DFT results

1. tetragonal BaZrN2 in P4/nmm, No. 129: DD-r2SCANH with spin-orbit coupling smallest vertical gap relative to the band gap E_g, both from DD-r2SCANH 0.00 eV
2. triclinic K5Na3Ta3Nb5O24 in P1, No. 1: DD-r2SCANH with spin-orbit coupling smallest vertical gap relative to the band gap E_g, both from DD-r2SCANH 0.00 eV
3. arsenopyrite-type FeAsTe: DD-r2SCANH with spin-orbit coupling smallest vertical gap relative to the band gap E_g, both from DD-r2SCANH 0.00 eV
4. monoclinic BaCaI4 in P2/c, No. 13: DD-r2SCANH with spin-orbit coupling smallest vertical gap relative to the band gap E_g, both from DD-r2SCANH 0.03 eV
5. rhombohedral Sr2Hf7O16 in R-3, No. 148: DD-r2SCANH with spin-orbit coupling smallest vertical gap relative to the band gap E_g, both from DD-r2SCANH 0.23 eV
6. pyrochlore Sc2Si2O7: DD-r2SCANH smallest vertical gap relative to the band gap E_g, both from DD-r2SCANH 0.08 eV
7. tetragonal Sr3Ga2O6 in I4/mmm, No. 139: DD-r2SCANH with spin-orbit coupling smallest vertical gap relative to the band gap E_g, both from DD-r2SCANH 0.68 eV
8. orthorhombic CdGeN2 in Pna21, No. 33: DD-r2SCANH with spin-orbit coupling smallest vertical gap relative to the band gap E_g, both from DD-r2SCANH 0.00 eV